Compound & Case & Method & Remark & Result \\
\hline
gaseous Cu(OH)2⁻ & singlet, anion of: dihydroxocopper & ωB97X-D3(BJ) & - & ZPE 0.663 eV; minimum harmonic frequency ω_min 145 cm-1; highest harmonic frequency ω_max 3868 cm-1 \\
a-InGaZnO4 (low density, 4.75 g/cc) & Zn atom (bonded to 4 O; 3.40 Å from the defect) at an O vacancy holding one H (charge -1; as H on metal; the missing O was bonded to 1 In and 3 Zn; nearest metals Zn at 1.7 Å, In at 2.0 Å, Zn at 2.3 Å, Zn at 3.1 Å and Zn at 3.2 Å) & r²SCAN & such values missed their lab check; a learned potential made the glass; it may ionize in a larger cell; metals trap two of the electrons, and in HSE06 such forms are almost never as stable as charge +1 & ⁶⁷Zn quadrupolar coupling constant C_Q -20.9 MHz; quadrupole asymmetry parameter η 0.69 \\
corundum-type gallium oxide & Si substitutional on Ga, q = +1, n_def = 1 × 10²⁰ cm⁻³, no scattering by free carriers & PBEsol (partly with r²SCAN force constants) + T-matrix and Boltzmann transport & the same calculation in r2SCAN missed its lab check on dopants that give free carriers & ⟨τ_ph-def⁻¹⟩ at 1.5 THz (mass difference only) 0.094 ns⁻¹; ⟨τ_ph-def⁻¹⟩ at 2 THz (mass difference only) 0.30 ns⁻¹; ⟨τ_ph-def⁻¹⟩ at 3 THz (mass difference only) 1.8 ns⁻¹; ⟨τ_ph-def⁻¹⟩ at 4 THz (mass difference only) 9.1 ns⁻¹; ⟨τ_ph-def⁻¹⟩ at 6 THz (mass difference only) 32 ns⁻¹; ⟨τ_ph-def⁻¹⟩ at 8 THz (mass difference only) 39 ns⁻¹ \\
2H-tungsten diselenide & Cl substitutional on Se, 2H polytype, at the measured lattice, charge +1, atom: W with 1 Cl at 2.47 Å and 5 Se at 2.51 to 2.53 Å, 2.5 Å from the defect & r²SCAN & - & ground-state partial charge on tungsten from Bader analysis 1.11 e; change in W Bader charge relative to the perfect crystal 0.03 e \\
free-standing (100) slab of tetragonal (P42/nmc) Hf0.5Zr0.5O2 with 8 cation layers & indices based on a 3.6 × 3.6 × 5.2 Å unit cell, layered Hf/Zr ordering, 2 adsorbed H2O per face, 37 Å² surface cell & r²SCAN+rVV10 & not checked against measurements & relative change in interlayer spacing from the bulk value for cation layers 1 and 2 (layer 1 at the surface, mean of the two faces) -17.2 %; relative change in interlayer spacing from the bulk value for cation layers 2 and 3 (layer 1 at the surface, mean of the two faces) 12.2 %; relative change in interlayer spacing from the bulk value for cation layers 3 and 4 (layer 1 at the surface, mean of the two faces) -6.4 %; relative change in interlayer spacing from the bulk value for cation layers 4 and 5 (layer 1 at the surface, mean of the two faces) 5.7 % \\
reaction H3PO4 + V(O)(OH)2(OV(O)(OH)2) → V(O)(OH)2(OP(O)(OH)2) + V(O)(OH)3 in aqueous solution & 1 M in pure H2O, no dissociation, no explicit solvent waters & LC-ωPBE-D3(BJ)/SMD//B3LYP-D4 & checked against only a few measurements & Δ_rG(25 °C) 2.9 kJ/mol \\
a-SiO2 with a surface OH coverage of 4.1 per nm² & reaction O-[C4H12NSi]* + Hf(OiPr)4 → O-Hf(OiPr)3* + [C4H12NSi]OiPr (Hf(OiPr)4 = tetraisopropoxohafnium) at a full inhibitor layer of bis(dimethylamino)dimethylsilane (bound by SiMe2(NMe2)2 + H* → SiC4H12N* + C2H7N; 2.1 per nm²), lateral cell area: 1.45 nm² & HSE06-D3(BJ)//r²SCAN+rVV10 & not checked against measurements; one patch of a glass that a learned potential made; the slab has a lower form & reaction energy from the separated reactants to the adsorbed products 0.25 eV; energy of the separated products relative to the separated reactants -0.24 eV \\
ZrO2 in the tetragonal P42/nmc structure with Al replacing 6.25% of the cations, charge-balanced by vacancies on 1.56% of the O sites & epitaxially strained to the (111) plane of the polar phase at 0% biaxial strain, in its own lowest-energy orientation, single Zr30Al2O63 SQS & r²SCAN+rVV10 & this method missed its lab check & mean static dielectric constant at fixed strain 41.8; clamped static out-of-plane κ for a fourfold axis about 55° to the film normal 36.4; lowest principal low-frequency permittivity at constant strain, electronic plus ionic 19.0; intermediate principal static κ at fixed strain 46.1; greatest principal value of the static relative permittivity tensor at zero strain change 60.3 \\